DFT results

Formula & Case & Functional & Remark & Reaction energy relative to the separated reactants [eV] \\
\hline
bare RuO2(110) & etch step HBr(g) → Br (on 1 Ru) + H (on 1 O) (HBr splitting its H-Br bond, starting over Ru and O), 1.18 nm² cell & r²SCAN+rVV10 & not checked against measurements; r2SCAN+rVV10's magnetism here may be an artefact & -2.36 \\